First-principles data

According to isotropic Eliashberg theory in r2SCAN, cubic NbAl12 in #204 has a superconducting critical temperature Tc (isotropic Migdal–Eliashberg, r2SCAN) of 8.2 K.